Calculated properties

Within PW6B95-D3(BJ)//ωB97X-D3(BJ), the product complex of the gas-phase ligand exchange W((CH3)3CN)2(N(CH3)2)2 + Si2H6 → WH((CH3)3CN)2(N(CH3)2) + CH3N(CH3)SiH2SiH3 (singlet) (remark: not checked against measurements) is found to have an enthalpy relative to the separated reactants at 298 K of -8.9 kJ/mol.

An ordered alloy with Mg substituting for 1 of 8 In atoms in indium monophosphide (InP) [F-43m] (neutral In7MgP8 supercell, space group F-43m, (111)[11-2] shear, all other stress components relaxed) was studied in r²SCAN, where its shear force per unit deformed area at 21% shear strain equals 3.06 GPa, its shear force per unit deformed area at 24.5% shear strain equals 3.36 GPa, its shear force per unit deformed area at 28% shear strain equals 3.61 GPa, its shear force per unit deformed area at 31.5% shear strain equals 3.80 GPa, its shear force per unit deformed area at 35% shear strain equals 3.94 GPa and its shear force per unit deformed area at 36.8% shear strain equals 3.95 GPa.

The Al-Al pair (Al on Si's site) in NiSi [Pnma] (MnP type structure, 96-site supercell, 3.28 Å apart, on lattice sites 3.33 Å apart, sharing 2 host neighbours) was studied in r²SCAN, where its Al displacement from the ideal lattice site (smaller of 2 distinct values) equals 0.07 Å and its off-center displacement of Al (higher of 2 different values) equals 0.13 Å.

Within r²SCAN+rVV10, a C atom (bonded to 2 H and O, and to O of the surface) of intact adsorbed HCHO on amorphous HfO2 with 6.7 OH per nm² (coverage 0.84 per nm²) (remark: one small patch, and a learned potential made the glass; at best metastable, as a reacted form is lower; a bond of the surface opens) is found to have a d(C–H) of 1.10 Å, a d(C–O) of 1.36 Å, an adsorbate–surface C–O bond length of 1.47 Å and a height above the topmost non-hydrogen atom of the adsorbate-free surface of 1.1 Å.

Within rev-vdW-DF2 on r²SCAN+rVV10 geometries, the reaction As-Se + HF → As-F + H-Se of one molecule with one As-Se bond in As2Se3 glass (attack on As bonded to 3 Se, cleaving one typical 2.41 Å bond to Se that bridges 2 As at 94°) (remark: barely checked against measurements; a learned potential made the glass; probably about 0.2 eV too low, to judge by coupled cluster on molecules; the highest of 2 saddles) is found to have a ΔE‡ (relative to the separated gas molecule and glass) of 0.86 eV and an E_act with respect to the molecule's most favorable state next to the bond of 1.26 eV.

An ordered monolayer of the carboxylic acid C11H5F17O2 (R-COOH → RCOO* + H*, R = 1H,1H,2H,2H-perfluorodecyl, H* on a surface anion) on unpassivated (110) face of rutile-structured GeO2 (grafting density 2.24 molecules/nm², 2 per simulation cell) was studied in rev-vdW-DF2 (remark: sensitive to the slab's thickness), where its gauche defect count of the molecular tails equals 0 per cell, its average number of bonds anchoring the adsorbate to the surface equals 2 per molecule and its average distance from the adsorbate's O to the surface Ge atoms it is bonded to equals 2.01 Å.

Within r²SCAN, gallium at the magnesium position complexed with an oxygen vacancy in B1 magnesium monoxide (in the q = -1 charge state) (remark: such values missed their lab check) is found to have an O 1s core-electron binding energy shift ΔCEBE referenced to defect-free bulk (initial-state model, mean of 4 atoms at a distance of 2.6 Å from the defect centre) of -0.73 eV, an O 1s EB(defective) − EB(pristine) in the initial-state picture for an atom 3.1 Å from the defect centre of -0.23 eV and an O 1s EB(defective) − EB(pristine) in the initial-state picture for an atom 3.4 Å from the defect centre of -0.94 eV.

Li on Zr's site in monoclinic ZrO2 [P21/c] (charge -2, spin 1/2, about C1 symmetry, nucleus: O with 3 Zr at 2.03 to 2.18 Å, 2.85 Å from the atom with the most spin) was studied in HSE06 (remark: this charge is never the stable one), where its principal component of A(¹⁷O) with the smallest absolute value equals -0.03 MHz, its principal component of A(¹⁷O) with the second-largest magnitude equals -0.39 MHz, its ¹⁷O principal hyperfine coupling constant (largest in magnitude) equals -16.7 MHz and its core-polarization contribution to the ¹⁷O isotropic hyperfine coupling constant equals 4.52 MHz.

Within HSE06, interstitial O near the interface of amorphous Al2O3 on amorphous InGaZn4O7 (0.3 Å into the amorphous Al2O3 from interface 2, bonded to 3 Al at charge 0, bonded to 3 Al at charge -2) (remark: one site in one model; the defect moves or rebonds away from this site; not converged with the cell's size; this method missed its lab check) is found to have a U_eff = E(q+1) + E(q−1) − 2E(q) at q = -1 of -0.45 eV.

Within PBEsol, zinc monoselenide (ZnSe) [F-43m] (sheared along [1-10] on (111), cell otherwise free to relax) is found to have a shear force per unit deformed area at 1.4% shear strain of 0.30 GPa, a shear force per unit deformed area at 3.5% shear strain of 0.76 GPa, a shear force per unit deformed area at 7% shear strain of 1.50 GPa, a shear force per unit deformed area at 10.5% shear strain of 2.18 GPa, a shear force per unit deformed area at 14% shear strain of 2.78 GPa and a shear force per unit deformed area at 17.5% shear strain of 3.30 GPa.

Within transition-state theory on ωB97M(2)//PBE0-D3(BJ), the gas-phase reaction ZrCl3(OtBu) → ZrCl3(OH) + Me2C=CH2 (remark: not checked against measurements) is found to have a log10 of the high-pressure-limit rate constant in s⁻¹ at 400 °C of -1.0.

Within r²SCAN, an O atom (neighbours In at 2.10 Å (which has 5 O), In at 2.11 Å (6 O), In at 2.11 Å (5 O); 3.02 Å from the defect) at an O vacancy holding one H (charge -1; as H on metal; the missing O was bonded to 2 In and 1 Ga; nearest metals In at 1.9 Å, In at 2.1 Å, Ga at 2.4 Å, Ga at 3.3 Å and Ga at 3.4 Å) in amorphous In-Ga-Zn oxide (In:Ga:Zn = 3:2:1) (remark: such values missed their lab check; a learned potential made the glass; it may ionize in a larger cell; metals trap two of the electrons, and in HSE06 such forms are almost never as stable as charge +1) is found to have a C_Q (e²qQ/h) of ¹⁷O of 5.84 MHz and a quadrupolar asymmetry of 0.10.

Within PBEsol, the band of the C-H stretch of CH3 bonded to N (the 2nd highest in wavenumber of 3 such; one mode per cell) at the reacting site after the step Ti(NMe2)4 → Ti(NMe2)3* + NMe2* on Ru(0001) surface with a (2×2) overlayer of O in hcp hollows at 0.25 ML coverage (simulation cell of 1.0 nm²) (remark: such values missed their lab check in r2SCAN+rVV10; the product may have lower forms) is found to have a harmonic vibrational wavenumber ν̃ of 2582 cm^-1.

diffusion of Ru within the plane of the Σ3 (112)/[1-10] symmetric tilt GB of FCC Rh was studied in RPBE (remark: the same calculation in r2SCAN missed its lab check), where its migration energy of the Ru–vacancy pair on Rh sites along [1-10] equals 1.14 eV, its migration energy of the Ru–vacancy pair on Rh sites along [11-1] equals 1.13 eV, its barrier to ruthenium migration by an interstitial or interstitialcy mechanism along [1-10] equals 0.79 eV and its barrier to ruthenium migration by an interstitial or interstitialcy mechanism along [11-1] equals 0.79 eV.

interstitial H near the interface of nitrided SiO2 on Si(110) (5.1 Å into the amorphous SiO2 from interface 2, bonded to 1 O at charge +1, bonded to 1 Si at charge -1) was studied in HISS (remark: one site in one model; one charge is only metastable; its depth differs with its charge; the same calculation in HSE06 missed its lab check), where its Fermi energy relative to the Si VBM at which charge states +1 and 0 are equally stable equals 1.89 eV.

The reaction O(surface) + 2 HBr(g) → 2 Br(surface) + H2O(g) on (111)-oriented bixbyite Y2O3 with 1.5 oxygen atoms per nm² of its clean surface exchanged for bromine at 2 Br per O (cell area 1.94 nm²) was studied in rev-vdW-DF2//r²SCAN+rVV10 (remark: not checked against measurements), where its mean differential reaction energy over the range from zero to this coverage equals -3.45 eV and its mean reaction energy between 0.5 nm⁻² and this coverage equals -3.37 eV.

Chromium at the boron position in c-boron nitride (charge -1, spin 2, about Cs symmetry, nucleus: B with 4 N at 1.50 to 1.59 Å, 2.59 Å from the atom with the most spin) was studied in r²SCAN on HSE06 geometries (remark: in a test radical the isotropic part was over 25% off the all-electron value), where its ¹¹B Fermi contact term A_iso equals 2.89 MHz and its ¹¹B anisotropic hyperfine constant b (A∥ = a + 2b) equals 1.22 MHz.

Nb on Al's site in α-Al2O3 [R-3c] (net spin 0 μB at charge +2 and 1 μB at charge +1) was studied in HSE06, where its mass-weighted structural difference ΔQ = (Σ mi ΔR_i²)^½ between charge states +2 and +1 equals 1.15 amu^½ Å and its maximum atomic displacement between charge states +2 and +1 equals 0.10 Å.

A neutral Al atom on C's site in clean diamond(001)-2×1 (surface supercell of 1.01 nm²) was studied in r²SCAN+rVV10 (remark: a structure isn't fully relaxed; includes a rearrangement of the surface; the dopant has lost some of that site's bonds), where its mean Al–host bond length with Al one atomic layer below the topmost layer equals 2.01 Å.

The band of the bend of CH bonded to two C and N (mixed with the rock of CH3 bonded to C; C-C stretch of CH3 bonded to C; the lower in wavenumber of 2 such; 2 modes per cell) at the reacting site after the step SiH3(NiPr2) → SiH3* + NiPr2* on clean Mo(110) (simulation cell of 1.1 nm²) was studied in r²SCAN+rVV10 (remark: such values missed their lab check in r2SCAN+rVV10; the product may have lower forms), where its intensity-weighted ⟨ν̃_harm⟩ equals 1212 cm^-1.

An O atom (bonded to 4 Zn; 3.71 Å from the defect) at an O vacancy (charge +2; the missing O was bonded to 2 In and 2 Zn; nearest metals Zn at 2.0 Å, In at 2.4 Å, Zn at 2.6 Å, In at 2.9 Å and Zn at 3.3 Å) in amorphous In-Zn-O with In:Zn = 1:5 was studied in r²SCAN (remark: not checked against measurements; a learned potential made the glass; without the cell's charged background, about 0.2 eV higher per unit of positive charge; with the core hole its sign may differ), where its initial-state oxygen 1s core-electron binding energy minus its mean value in the film without defects equals 0.42 eV and its initial-state chemical shift of the O 1s XPS binding energy from the same atom's defect-free value equals 0.34 eV.

Within PBE0-D3(BJ)//ωB97X-D3(BJ), the vapor-phase ligand metathesis of Ta(CH3O)5 with SiH2Cl2 giving Ta(CH3O)4Cl and SiH2ClOCH3 (remark: not checked against measurements) is found to have a 298 K reaction enthalpy of -45.6 kJ/mol.

Manganese at the gallium position complexed with a gallium vacancy in wurtzite gallium mononitride (charge -2, spin 3/2, about Cs symmetry, nucleus: Ga with 4 N at 1.94 to 1.95 Å, 3.2 Å from the atom with the most spin, mean of 2 alike, the higher in isotropic coupling's size of 2 such) was studied in HSE06 (remark: may be spin-contaminated), where its nuclear quadrupole coupling constant (NQCC) of gallium-69 equals -3.86 MHz, its η_EFG equals 0.28, its spin density integrated over the atom's Voronoi cell equals 0.011 electrons, its site-projected net spin of s character (PAW sphere) equals 0.003 electrons, its p-orbital spin population in the atom's PAW sphere equals 0.005 electrons and its d-orbital spin population in the atom's PAW sphere equals 0.003 electrons.

the aqueous cleavage of the Si-O bond of SiF-O at a bridgehead of the cage Si(OSiH2O)3SiH (a cluster model of SiO2) by F⁻ (3 additional explicit water molecules, 1 M etchant, associative mechanism) was studied in LC-ωPBE-D3(BJ)/SMD//B3LYP-D4 (remark: this method missed its lab check), where its relative Gibbs energy of the pre-reactive complex (25 °C, separated reactants as zero) equals 42.9 kJ/mol, its G_rel of the 1st TS (forming Si–F bond, 25 °C, zero at separated reactants) equals 47.7 kJ/mol, its free energy of the adduct intermediate relative to the isolated reactants at 25 °C equals 16.0 kJ/mol, its Gibbs energy at 25 °C of the second transition state, where the silicon–oxygen bond breaks, referenced to infinitely separated reactants equals 61.4 kJ/mol and its ΔG of the product complex vs. separated reactants (25 °C) equals 4.5 kJ/mol.